the gas-phase ligand exchange Nb(CH3)3Cl2 + Al(CH3)3 → Nb(CH3)4Cl + Al(CH3)2Cl
functional: collision-limit rate theory on PBE0-D3(BJ)//ωB97X-D3(BJ)
remark: not checked against measurements; no saddle was found, and the real rate may be far lower; a second search found a slower path, over a saddle
log10 of an upper bound on the rate constant in cm³ molecule⁻¹ s⁻¹ (100 °C, high-pressure limit): -12.1
log10 of an upper bound on the rate constant in cm³ molecule⁻¹ s⁻¹ (200 °C, high-pressure limit): -11.4
log10 of an upper bound on the rate constant in cm³ molecule⁻¹ s⁻¹ (300 °C, high-pressure limit): -11.0
log10 of an upper bound on the rate constant in cm³ molecule⁻¹ s⁻¹ (400 °C, high-pressure limit): -10.7

gas-phase ligand-exchange reaction HfCl4 + AlI3 → HfCl3I + AlClI2
functional: collision-limit rate theory on PBE0-D3(BJ)//ωB97X-D3(BJ)
remark: not checked against measurements; no saddle was found, and the real rate may be far lower
log10 of an upper bound on the rate constant in cm³ molecule⁻¹ s⁻¹ (100 °C, high-pressure limit): -10.1
log10 of an upper bound on the rate constant in cm³ molecule⁻¹ s⁻¹ (200 °C, high-pressure limit): -9.9
log10 of an upper bound on the rate constant in cm³ molecule⁻¹ s⁻¹ (300 °C, high-pressure limit): -9.9
log10 of an upper bound on the rate constant in cm³ molecule⁻¹ s⁻¹ (400 °C, high-pressure limit): -9.8

gas-phase abstraction Ni(dmap)2 + OH → Ni(CH3N(CH3)CH2C(CH3)O)(dmap) + H2O, dmap: 1-dimethylamino-2-propoxide
functional: collision theory for hard spheres 5 Å across
remark: not checked against measurements; no saddle was found, and the real rate may be far lower
log10 of an upper bound on the rate constant in cm³ molecule⁻¹ s⁻¹ (100 °C, high-pressure limit): -9.3
log10 of an upper bound on the rate constant in cm³ molecule⁻¹ s⁻¹ (200 °C, high-pressure limit): -9.2
log10 of an upper bound on the rate constant in cm³ molecule⁻¹ s⁻¹ (300 °C, high-pressure limit): -9.2
log10 of an upper bound on the rate constant in cm³ molecule⁻¹ s⁻¹ (400 °C, high-pressure limit): -9.1

gas-phase reaction Al(CH3CH(CH3)O)(CH3)2 + HOSiH2OSiH2OH → Al(OSiH2OSiH2OH)(CH3)2 + CH3CH(CH3)OH, second reactant: a molecular model of a pair of neighbouring silanols; surface modeled: silica
functional: collision theory for hard spheres 5 Å across
remark: not checked against measurements; no saddle was found, and the real rate may be far lower; a proton relay through the neighboring OH wasn't searched, and can be far lower
log10 of an upper bound on the rate constant in cm³ molecule⁻¹ s⁻¹ (100 °C, high-pressure limit): -9.5
log10 of an upper bound on the rate constant in cm³ molecule⁻¹ s⁻¹ (200 °C, high-pressure limit): -9.5
log10 of an upper bound on the rate constant in cm³ molecule⁻¹ s⁻¹ (300 °C, high-pressure limit): -9.4
log10 of an upper bound on the rate constant in cm³ molecule⁻¹ s⁻¹ (400 °C, high-pressure limit): -9.4

gas-phase oxidative addition Ru(PhEt) + H2 → RuH2(PhEt), PhEt: ethylbenzene
functional: collision theory for hard spheres 5 Å across
remark: not checked against measurements; no saddle was found, and the real rate may be far lower; one step's saddle wasn't found in DFT; needs a change of spin, so may be far slower; may be far slower at low pressure
log10 of an upper bound on the rate constant in cm³ molecule⁻¹ s⁻¹ (100 °C, singlet path, high-pressure limit): -8.8
log10 of an upper bound on the rate constant in cm³ molecule⁻¹ s⁻¹ (200 °C, singlet path, high-pressure limit): -8.8
log10 of an upper bound on the rate constant in cm³ molecule⁻¹ s⁻¹ (300 °C, singlet path, high-pressure limit): -8.7
log10 of an upper bound on the rate constant in cm³ molecule⁻¹ s⁻¹ (400 °C, singlet path, high-pressure limit): -8.7

gas-phase ligand-exchange reaction PtCl2(CO)2 + AlH3 → PtHCl(CO)2 + AlH2Cl
functional: collision theory for hard spheres 5 Å across
remark: not checked against measurements; no saddle was found, and the real rate may be far lower
log10 of an upper bound on the rate constant in cm³ molecule⁻¹ s⁻¹ (100 °C, high-pressure limit): -9.4
log10 of an upper bound on the rate constant in cm³ molecule⁻¹ s⁻¹ (200 °C, high-pressure limit): -9.3
log10 of an upper bound on the rate constant in cm³ molecule⁻¹ s⁻¹ (300 °C, high-pressure limit): -9.3
log10 of an upper bound on the rate constant in cm³ molecule⁻¹ s⁻¹ (400 °C, high-pressure limit): -9.2

the gas-phase ligand exchange Ga(CH3)3 + Al(CH3)2Cl → Ga(CH3)2Cl + Al(CH3)3
functional: collision-limit rate theory on PBE0-D3(BJ)//ωB97X-D3(BJ)
remark: not checked against measurements; no saddle was found, and the real rate may be far lower
log10 of an upper bound on the rate constant in cm³ molecule⁻¹ s⁻¹ (100 °C, high-pressure limit): -12.5
log10 of an upper bound on the rate constant in cm³ molecule⁻¹ s⁻¹ (200 °C, high-pressure limit): -11.9
log10 of an upper bound on the rate constant in cm³ molecule⁻¹ s⁻¹ (300 °C, high-pressure limit): -11.4
log10 of an upper bound on the rate constant in cm³ molecule⁻¹ s⁻¹ (400 °C, high-pressure limit): -11.1

the gas-phase ligand exchange HfI4 + AlH3 → HfHI3 + AlH2I
functional: collision-limit rate theory on PBE0-D3(BJ)//ωB97X-D3(BJ)
remark: not checked against measurements; no saddle was found, and the real rate may be far lower
log10 of an upper bound on the rate constant in cm³ molecule⁻¹ s⁻¹ (100 °C, high-pressure limit): -13.2
log10 of an upper bound on the rate constant in cm³ molecule⁻¹ s⁻¹ (200 °C, high-pressure limit): -11.9
log10 of an upper bound on the rate constant in cm³ molecule⁻¹ s⁻¹ (300 °C, high-pressure limit): -11.0
log10 of an upper bound on the rate constant in cm³ molecule⁻¹ s⁻¹ (400 °C, high-pressure limit): -10.4